Computed values

r2SCAN+rVV10 predicts that the reaction O-GaEt2* + H2O2 → O-GaEt(OOH)* + C2H6 (co-reactant's ligand exchange; following O-H* + GaEt3 → O-GaEt2* + C2H6; the grafted Ga is bonded to one O and one OH of the surface) on α-cristobalite SiO<sub>2</sub>(101) with a single-silanol density of 4.9 nm⁻² (1.63 nm² supercell) has a highest occupied level of the slab (after the step, with any gaseous product gone, relative to vacuum) of -6.22 eV, a lowest unoccupied level of the slab (after the step, with any gaseous product gone, relative to vacuum) of -1.75 eV and a change in the cell's outward dipole (after the step, with any gaseous product gone, from the surface before the step) of -0.24 e Å.
r2SCAN+rVV10 predicts that the etch step SF6(g) → F (on 1 Si) + SF5 (near the surface, with no covalent bond to it), with the surface's N-Si and N-Si parted (SF6 breaking its S-F bond) on bare (10-10) surface of β-Si<sub>3</sub>N<sub>4</sub> (1.32 nm² surface cell) has a highest occupied level of the slab (before the step, relative to vacuum) of -5.13 eV, a lowest unoccupied level of the slab (before the step, relative to vacuum) of -3.27 eV and a change in the cell's outward dipole (with the products adsorbed, from the surface before the step) of 0.06 e Å.
r2SCAN+rVV10 predicts that the reaction SiH3(NiPr2) → SiH3* + NiPr2* (dissociative adsorption) on Si(100) p(2×2) with buckled dimers and no adsorbates (1.18 nm² supercell) (remark: its k-points omit Γ, so the gap may be too wide) has a highest occupied level of the slab (before the step, relative to vacuum) of -5.35 eV and a lowest unoccupied level of the slab (before the step, relative to vacuum) of -4.90 eV.
r2SCAN+rVV10 predicts that the etch step COF2(g) → COF (on 1 Al and 1 O) + F (on 1 Al), with the surface's Al-Al, Al-O and Al-O parted (COF2 breaking its C-F bond) on bare α-Al2O3(0001) (1.37 nm² cell) has a highest occupied level of the slab (before the step, relative to vacuum) of -6.70 eV, a lowest unoccupied level of the slab (before the step, relative to vacuum) of -1.34 eV and a change in the cell's outward dipole (at the transition state, from the surface before the step) of 0.00 e Å.
r2SCAN+rVV10 predicts that the etch step CH3F(g) → CH3 (on 1 O) + F (on 3 La), with the surface's La-O formed (CH3F breaking its C-F bond) on bare (0001) face of hexagonal-phase La<sub>2</sub>O<sub>3</sub> (1.20 nm² surface cell) has a highest occupied level of the slab (before the step, relative to vacuum) of -5.80 eV, a lowest unoccupied level of the slab (before the step, relative to vacuum) of -1.34 eV and a change in the cell's outward dipole (at the transition state, from the surface before the step) of 0.31 e Å.
r2SCAN+rVV10 predicts that the etch step *Al + *OH + HI(g) → *Al-I + H2O(g) (HI turning OH into H2O) on AlN(0001), with OH on three in four of the top Al atoms and H2O on the rest (1.00 nm² cell) (remark: one edge is a state of the slab's back; other bonds change too; the polar slab has an unscreened field; the surface is metastable, as it has a lower form) has a highest occupied level of the slab (after the step, with any gaseous product gone, relative to vacuum) of -6.42 eV and a lowest unoccupied level of the slab (after the step, with any gaseous product gone, relative to vacuum) of -3.72 eV.
r2SCAN+rVV10 predicts that the reaction O-H* + O-Zr(C5H5)(NMe2)2* → (O)2Zr(C5H5)(NMe2)* + HNMe2 (later ligand exchange; following O-H* + ZrCp(NMe2)3 → O-Zr(C5H5)(NMe2)2* + HNMe2; the grafted Zr is bonded to two O and one OH of the surface) on hydroxylated monoclinic HfO<sub>2</sub> (001) with a bridging OH density of 7.6 nm⁻² (1.06 nm² supercell) has a highest occupied level of the slab (before the step, relative to vacuum) of -5.27 eV, a lowest unoccupied level of the slab (before the step, relative to vacuum) of -1.61 eV, a highest occupied level of the slab (after the step, with any gaseous product gone, relative to vacuum) of -5.38 eV and a lowest unoccupied level of the slab (after the step, with any gaseous product gone, relative to vacuum) of -2.04 eV.
r2SCAN+rVV10 predicts that the reaction O-H* + ZnEt2 → O-ZnEt* + C2H6 (first ligand exchange) on hydroxylated monoclinic ZrO2(001), with 7.5 bridging OH per nm² (1.07 nm² cell) has a highest occupied level of the slab (after the step, with any gaseous product gone, relative to vacuum) of -5.93 eV, a lowest unoccupied level of the slab (after the step, with any gaseous product gone, relative to vacuum) of -2.79 eV and a change in the cell's outward dipole (after the step, with any gaseous product gone, from the surface before the step) of -0.05 e Å.
r2SCAN+rVV10 gives the etch step *Ga + *NH + HF(g) + NH3(g) → *Ga-F + *NH-H + NH3(g) (HF splitting its H-F bond over Ga and NH, with NH3 as the proton's relay) on GaN(10-10) with coadsorbed OH (one on each surface Ga) and H (one on each surface N) (0.99 nm² surface cell) a highest occupied level of the slab (before the step, relative to vacuum) of -6.52 eV and a lowest unoccupied level of the slab (before the step, relative to vacuum) of -3.64 eV.
r2SCAN+rVV10 predicts that the etch step (*Si)Si(OH)3 + H2O(g) → *SiH + Si(OH)4(g) (H2O breaking the last Si-Si back bond; once the site has reacted with 2 H2O) on H-terminated Si<sub>0.5</sub>Ge<sub>0.5</sub>(100)-(2×1) with one H per dimer atom (initial-state bond distances at the Si site: 1.63, 1.64 and 1.64 Å to O, 2.35 Å to another Si, with the 2.35 Å bond breaking, surface cell of 1.22 nm²) (remark: its k-points omit Γ, so the gap may be too wide; one random arrangement of the alloy) has a highest occupied level of the slab (before the step, relative to vacuum) of -5.15 eV and a lowest unoccupied level of the slab (before the step, relative to vacuum) of -3.35 eV.